We ran DFT (LDA) on BaGaAlTe₄ (#23) (remark: doubtful: it includes the strain energy of another functional's geometry) and found that its formation energy is -0.8 eV/atom.
When gold sesquioxide (#43) is calculated with SevenNet-l3i5 (machine-learned potential), the formation energy is 0.0 eV/atom. As measured, Au2O3 (Fdd2) has a formation enthalpy of -0.02691 eV/atom (298 K).
We ran AM05 on SrMgH₄ (#123) and found that its formation energy is -0.3 eV/atom.
We ran PET-MAD-S 1.6 (machine-learned potential) on A15 Nb₃Au and found that its formation energy is -0.1 eV/atom.
We ran DFT (LDA) on PbZnO₂ (#11) (remark: doubtful: it includes the strain energy of another functional's geometry) and found that its formation energy is -1.4 eV/atom.
We ran DFT-PBEsol on TiSiP₂O (#9) and found that its formation energy is -0.9 eV/atom.
We ran vdW-DF-cx on ordered Hf₀.₇₅Ti₀.₂₅S₂ (#115) (remark: doubtful: it includes the strain energy of another functional's geometry) and found that its formation energy is -1.5 eV/atom.
We ran DFT-PBE on Cu3Bi (Fm-3m) and found that its formation energy is 0.3 eV/atom.
When ordered Mg₀.₇₅Zn₀.₂₅Se (#8) is calculated with SevenNet-l3i5 (machine-learned potential), the formation energy is -1.1 eV/atom.
When FeCo2Ni3 (P4mm) is calculated with MACE-MPA-0 (machine-learned potential), the formation energy is 0.0 eV/atom.
We ran rev-vdW-DF2 on MgAgCu (#74) (remark: doubtful: it includes the strain energy of another functional's geometry) and found that its formation energy is -0.1 eV/atom.
When CdPb₄Se₅ (#119) is calculated with DFT-PBEsol, the formation energy is -0.3 eV/atom.